With r2SCAN+U and HSE06, we obtain for FeV(P2O7)2 (P1) a highest thickness-shear piezoelectric coupling K² of 1.3 %, a largest effective transverse piezoelectric coefficient of a clamped film of 0.41 C/m² and a highest piezoelectric harvester figure of merit of 1.2 GPa.

With r2SCAN meta-GGA, we obtain for ordered Ge0.75Si0.25O2 (P3_221) a maximum longitudinal piezoelectric stress coefficient of 0.23 C/m², a max. longitudinal piezo coefficient d of 5.0 pC/N, a max. shear d coefficient of 10.2 pC/N, a hydrostatic charge coefficient dh (absolute value) of 0.0 pC/N, a maximum longitudinal g coefficient of 97.8 mV m/N and a max. coupling kt² of 1.7 %.